Ba2PbTiO6 (space group No. 225), +3% biaxial (001) strain at constant perpendicular cell length
functional: hybrid DFT (HSE06)
computed lowest direct bandgap: 2.406 eV

aluminium tetraoxycarbide (space group No. 36)
functional: SCAN
computed lowest direct bandgap: 4.475 eV

Rb2GeBr2I2 (space group No. 139), +2% biaxial (001) strain at constant perpendicular cell length
functional: hybrid DFT (HSE06)
computed lowest direct bandgap: 1.909 eV
directionally averaged hole effective mass (harmonic mean): 0.260 m0
E_strain: 4.093 meV per atom
half-trace of the in-plane stress tensor (compression negative): 0.779 GPa

ZrTiSnS6 (space group No. 146), (0001)-plane biaxial strain: +1%
functional: HSE12s
computed lowest direct bandgap: 1.816 eV

GaBN2 (space group No. 187)
functional: QSGW
computed lowest direct bandgap: 4.300 eV

HgZnSeTe (space group Pmn21)
functional: hybrid DFT (HSE06)
computed lowest direct bandgap: 0.531 eV

SrCa5Se6 (space group No. 12)
functional: hybrid DFT (HSE06)
computed lowest direct bandgap: 3.726 eV

C20H14N2 (space group No. 2), at p = 1 GPa
functional: DD-RSH-CAM
computed lowest direct bandgap: 3.904 eV

Hf4TiS5Se5 (space group No. 156)
functional: rVV10
remark: doubtful: the gap is so narrow that the bands may be crossed or inverted
computed lowest direct bandgap: 0.069 eV

C28H26Pb2 (space group No. 2)
functional: DFT (LDA)
computed lowest direct bandgap: 0.880 eV

caesium hexafluorosilicate (space group No. 225), (111)-plane biaxial strain: +2%
functional: sX-LDA
computed lowest direct bandgap: 9.186 eV

titanium trisulphide (space group No. 11)
functional: DFT (r2SCAN)
computed lowest direct bandgap: 0.511 eV
experimental value: band gap = 1.3 eV